formula, symmetry, method, remark, top optical phonon [cm⁻¹]
tetragonal Ti3RhPt2, "P4/mmm, no. 123", DFT-PBEsol, without LO-TO splitting, 280
tetragonal CaCu2GeSe4, "I-42m, no. 121", DFT-PBEsol, without LO-TO splitting, 268
Co6Pd, R-3m, DFT-PBEsol, without LO-TO splitting, 288
rhombohedral CoPt3Cu3, "R3m, no. 160", EAM (force field), without LO-TO splitting, 275
tetragonal Sc3NiZn2, "P4/mmm, no. 123", MACE-MPA-0 (machine-learned potential), without LO-TO splitting, 212
rhombohedral MgHfSn2, "R-3m, no. 166", DFT-PBEsol, without LO-TO splitting, 256
monoclinic RhNiCu2, "C2/m, no. 12", DFT-r2SCAN, without LO-TO splitting, 275
monoclinic HfZrTiS6, "Cm, no. 8", PET-OMat-S+D3(BJ) (machine-learned potential), without LO-TO splitting, 354
orthorhombic Mg3PtPd, "Cmcm, no. 63", PET-MAD-S 1.6 (machine-learned potential), without LO-TO splitting, 316
tetragonal TaV2Fe3, "P4/mmm, no. 123", DFT-PBEsol, without LO-TO splitting, 332
orthorhombic WRuCu2Al6, "Amm2, no. 38", PET-OMAD-S (machine-learned potential), without LO-TO splitting, 382
SrIrSi, P213, PET-MAD-S 1.6 (machine-learned potential), without LO-TO splitting, 416
trigonal Sr6Rh2Ag, "P-31m, no. 162", DFT-PBEsol, without LO-TO splitting, 136
Ca4IrPt, C2/c, SevenNet-l3i5 (machine-learned potential), without LO-TO splitting, 233
orthorhombic Co2NiAgAl4, "Cmmm, no. 65", PET-OMat-S (machine-learned potential), without LO-TO splitting, 370
hexagonal Mn4AuC2As, "P-6m2, no. 187", DFT-PBEsol, without LO-TO splitting, 635
Fe3Pt2Ni, P4/mmm, DFT-PBEsol, without LO-TO splitting, 280
rhombohedral GdCuO2, "R-3m, no. 166", DFT-r2SCAN, without LO-TO splitting, 672
orthorhombic Ga2Al3P4As, "Imm2, no. 44", PET-OMat-S+D3(BJ) (machine-learned potential), without LO-TO splitting, 468
tetragonal Ca2LaY, "P4mm, no. 99", DFT-PBEsol, without LO-TO splitting, 163
monoclinic Pd3AsSe, "C2/m, no. 12", DFT-r2SCAN, without LO-TO splitting, 263
tetragonal Au4Ag4Sn, "I4/mmm, no. 139", PET-OMat-S (machine-learned potential), without LO-TO splitting, 133
tetragonal Mn4Al3, "I4/mmm, no. 139", DFT-r2SCAN, without LO-TO splitting, 430
tetragonal Nb2Fe, "I4/mmm, no. 139", MEAM (force field), without LO-TO splitting, 232
tetragonal MgHfZn, "P4/nmm, no. 129", MACE-MPA-0 (machine-learned potential), doubtful: it relaxed to a cell whose proportions differ from the given one's by over 8%; without LO-TO splitting, 218
Au6Ag5Ge, C2/m, MACE-MPA-0 (machine-learned potential), without LO-TO splitting, 140
monoclinic Y2Sc2AlN5, "C2/m, no. 12", PET-OMAD-S (machine-learned potential), without LO-TO splitting, 622
rhombohedral SrAg2Zn, "R3m, no. 160", DFT (LDA), without LO-TO splitting, 193
orthorhombic Ti3MoIr, "Cmcm, no. 63", PET-OMat-S (machine-learned potential), without LO-TO splitting, 309
tetragonal LaPdGeN, "P4/nmm, no. 129", PET-MAD-S 1.6 (machine-learned potential), without LO-TO splitting, 645
monoclinic Sr2ZrSnO6, "P21/c, no. 14", DFT-PBEsol, without LO-TO splitting, 756
Ca2Pd4InSn, P-3m1, SevenNet-l3i5 (machine-learned potential), without LO-TO splitting, 180